{"formula": "Ag3 Al1 Ga2", "sg": "Pmmn, no. 59", "xc": "r2SCAN meta-GGA", "silver 4d occupation number per atom": 9.8, "centre of gravity of the occupied Ag 4d states with respect to the Fermi energy [eV]": -5.55, "gallium 4s occupation number per atom": 1.3, "centre of gravity of the occupied Ga 4s states with respect to the Fermi energy [eV]": -6.12, "gallium 4p occupation number per atom": 2.3, "centre of gravity of the occupied Ga 4p states with respect to the Fermi energy [eV]": -4.07}
{"formula": "Ca1 Cr1 F1 Mg1 O4", "sg": "C2/c, no. 15", "xc": "r2SCAN+U", "hole effective mass mh* at 3° from [100] [m_e]": 4.9, "effective mass of holes at 3° to the ab-plane normal [m_e]": 42}
{"formula": "Fe1 Ta1 Zr1", "sg": "Amm2, no. 38", "xc": "r2SCAN meta-GGA", "average QTAIM atomic volume of Zr [Å3]": 15.4, "average QTAIM atomic volume of Ta [Å3]": 20.1, "average QTAIM atomic volume of Fe [Å3]": 16.9}
{"formula": "Pt5 Sb1 Ti1", "sg": "P4/mmm, no. 123", "xc": "r2SCAN meta-GGA", "minimum Pt–Sb interatomic distance [angstrom]": 2.73, "Pt–Pt nearest-neighbor distance [angstrom]": 2.75, "minimum Ti–Pt interatomic distance [angstrom]": 2.75}